reaction MoCp(CO)2(NO)* → Mo(cyclo[CCHCHCHCH])(CO)2(NO)* + H* on Mo(110) precovered with 9.1 CO per nm², 1.75 nm² of surface per periodic cell | harmonic transition-state theory on RPBE//rev-vdW-DF2 (remark: an adsorbed state may be short-lived; the barrier may be too high, as the path starts above the reactants' lowest state; the layer rearranges into a higher form than its reference, and a lower one may exist; may be too fast, as any rise to the separated fragments isn't counted) | lg(k_fwd/s⁻¹) at 200 °C: -21.8 | lg(k_fwd/s⁻¹) at 300 °C: -15.8 | lg(k_fwd/s⁻¹) at 400 °C: -11.6
reaction Sc(Me-amd)3* → Sc(CH3NC(CH3)NCH2)(Me-amd)2* + H* on Al/Sc-terminated Al3Sc(111) precovered with 2.5 CH3CH(CH2)CH3 per nm², 2.03 nm² cell, Me-amd: N,N'-dimethylacetamidinate | harmonic transition-state theory on RPBE//rev-vdW-DF2 (remark: may be too fast, as any rise to the separated fragments isn't counted; the reactant is unbound in this method, so this means little) | lg(k_fwd/s⁻¹) at 200 °C: 4.6 | lg(k_fwd/s⁻¹) at 300 °C: 6.1 | lg(k_fwd/s⁻¹) at 400 °C: 7.2
reaction SiBr* + H* → HBr* + Si* on Mo/Si-terminated tetragonal MoSi2(110) | harmonic transition-state theory on RPBE//rev-vdW-DF2 (remark: the path's real top is probably higher; only an estimate, as no saddle converged) | log₁₀(k1/s⁻¹), forward step, per site with θ = 1 for each adsorbed reactant, T = 200 °C: 0.6 | log₁₀(k1/s⁻¹), forward step, per site with θ = 1 for each adsorbed reactant, T = 300 °C: 2.7 | log₁₀(k1/s⁻¹), forward step, per site with θ = 1 for each adsorbed reactant, T = 400 °C: 4.1 | 300 °C reverse rate constant per site at unit coverages, log10(k/s⁻¹): 9.5
dissociative loss of acac from Al(acac)I2* to AlI2* and acac* on the Al-terminated Ni2Al3(10-11) face, acac: acetylacetonate | harmonic transition-state theory on optB88-vdW//rev-vdW-DF2 (remark: the same calculation in rev-vdW-DF2 missed its lab check on barriers; DFT didn't follow the whole path) | lg(k_fwd/s⁻¹) at 200 °C: 6.4 | lg(k_fwd/s⁻¹) at 300 °C: 7.6 | lg(k_fwd/s⁻¹) at 400 °C: 8.5 | 300 °C reverse rate constant per site at unit coverages, log10(k/s⁻¹): 7.3 | common logarithm of the reaction probability per molecule striking the surface from the gas at 300 °C: 0.0
SiCl4(ads) → SiCl3(ads) + Cl(ads) on Si-terminated Mo3Si(110), N(CH3)2-precovered at 3.7 nm⁻², 1.35 nm² of surface per periodic cell | harmonic transition-state theory on rev-vdW-DF2 (remark: this method missed its lab check on clean surfaces' barriers; the search may have missed a lower arrangement of the layer; DFT didn't follow the whole path; may be too fast, as any rise to the separated fragments isn't counted) | lg(k_fwd/s⁻¹) at 200 °C: -0.7 | lg(k_fwd/s⁻¹) at 300 °C: 1.5 | lg(k_fwd/s⁻¹) at 400 °C: 3.0 | log10 of the unblocked reaction probability per gas-surface encounter at 300 °C (no blocking by the layer): -11.9
the reaction CH3CH(CH3)O* → CH3CH(CH2)O* + H* on Si/Ti-terminated C54-TiSi2(131) (axes a < b < c) | harmonic transition-state theory on r2SCAN+rVV10//rev-vdW-DF2 (remark: the same calculation in rev-vdW-DF2 missed its lab check on barriers) | lg(k_fwd/s⁻¹) at 200 °C: -1.2 | lg(k_fwd/s⁻¹) at 300 °C: 1.1 | lg(k_fwd/s⁻¹) at 400 °C: 2.7 | 300 °C reverse rate constant per site at unit coverages, log10(k/s⁻¹): 2.4
CH3O* → HCHO* + H* on Rh(100) | harmonic transition-state theory on RPBE//rev-vdW-DF2 | lg(k_fwd/s⁻¹) at 200 °C: 6.8 | lg(k_fwd/s⁻¹) at 300 °C: 7.8 | lg(k_fwd/s⁻¹) at 400 °C: 8.5 | 300 °C reverse rate constant per site at unit coverages, log10(k/s⁻¹): 6.1
reaction Ni(CH2CHCH2)(Cp)* → Ni(cyclo[CCHCHCHCH])(CH2CHCH2)* + H* on Al/Ni-terminated NiAl(110) precovered with 4.3 C2H5 per nm², 0.94 nm² of surface per periodic cell | harmonic transition-state theory on RPBE//rev-vdW-DF2 (remark: the layer rearranges into a higher form than its reference, and a lower one may exist; may be too fast, as any rise to the separated fragments isn't counted; the reactant is unbound in this method, so this means little) | lg(k_fwd/s⁻¹) at 200 °C: -8.1 | lg(k_fwd/s⁻¹) at 300 °C: -4.6 | lg(k_fwd/s⁻¹) at 400 °C: -2.2